DFT results

According to HSE06, cubic double perovskite Sr2MnMoO6 (space group Fm-3m) has a net moment of 0.50 μB/atom. According to LDA (VWN), tetragonal Mn4AuZn3 (space group No. 123) (+0.5% uniaxial strain along [100]) has a net moment of 1.67 μB/atom. At the PBE+U level, hexagonal GdHfMn4 (space group No. 194) shows a net moment of 0.59 μB/atom. According to r2SCAN, tetragonal FeNi2Ge (space group No. 123) (+1% biaxial strain in the (001) plane) (remark: not the ground state) has a net moment of 0.87 μB/atom. At the PBEsol level, MnFeNi2 (space group Pmmm) shows a net moment of 0.00 μB/atom. At the PBE level, cubic Sr2CoWO6 (space group No. 225) (at 2 GPa) shows a net moment of 0.30 μB/atom. According to PBEsol, hexagonal Li6CoSb2 (space group No. 189) has a net moment of 0.09 μB/atom. According to PBE+U, K2CdMnF6 (space group P4/mmm) has a net moment of 0.00 μB/atom. According to PBEsol, spinel GeFe2O4 has a net moment of 1.14 μB/atom. According to vdW-DF-cx, orthorhombic CoCu2Al (space group No. 65) has a net moment of 0.34 μB/atom. At the PBE+U level, tetragonal VF2Cl (space group No. 123) shows a net moment of 0.50 μB/atom. At the PBE level, a sheet of FeBrCl shows a net moment of 1.33 μB/atom. According to LDA, trigonal CoNi2Pd (space group No. 156) has a net moment of 0.86 μB/atom. At the r2SCAN level, rhombohedral LaBi2FeO6 (space group No. 146) shows a net moment of 0.50 μB/atom. According to PBE, hexagonal Y10NiHg3 (space group No. 194) has a net moment of 0.00 μB/atom. At the r2SCAN level, Na2VGeO5 (space group P4/nmm) shows a net moment of 0.11 μB/atom.